Q: What does SevenNet-l3i5 (machine-learned potential) give for Ge6Se2Te3S (C2)?
A: The wavenumber of the lowest-lying optical phonon at the Brillouin zone centre (negative if imaginary) is -41.38 cm-1.

Task: estimate the PBEsol result for FeAu2Cu (P4/mmm).
Answer: wavenumber of the lowest-lying optical phonon at the Brillouin zone centre (negative if imaginary) 73.96 cm-1

Task: estimate the rVV10 result for Li2ThBr6 (P-31m).
Answer: wavenumber of the lowest-lying optical phonon at the Brillouin zone centre (negative if imaginary) 42.11 cm-1

Q: What does PBEsol give for BaCd2N2 (P-3m1)?
A: The wavenumber of the lowest-lying optical phonon at the Brillouin zone centre (negative if imaginary) is 87.22 cm-1.

Q: What does vdW-DF2 give for CsRbAg2S2 (P4mm)?
A: The wavenumber of the lowest-lying optical phonon at the Brillouin zone centre (negative if imaginary) is 22.92 cm-1.

Task: estimate the HSEsol result for ZnY3N (Pm-3m).
Answer: wavenumber of the lowest-lying optical phonon at the Brillouin zone centre (negative if imaginary) 94.23 cm-1

Q: What does PET-OMat-S (machine-learned potential) give for Zn6S3Se2Te (R3m)?
A: The wavenumber of the lowest-lying optical phonon at the Brillouin zone centre (negative if imaginary) is 30.67 cm-1, the orientation-averaged phonon thermal conductivity at room temperature is 7.511 W/mK, the phonon thermal conductivity perpendicular to the c-axis at room temperature is 8.438 W/mK, the κL along the c axis at room temperature is 5.656 W/mK and the average lattice thermal conductivity of the isotopically pure crystal at room temperature is 7.768 W/mK.

Task: estimate the PBEsol result for Na3Sr3AsSb2 (P-62m) (6 GPa).
Answer: wavenumber of the lowest-lying optical phonon at the Brillouin zone centre (negative if imaginary) 99.27 cm-1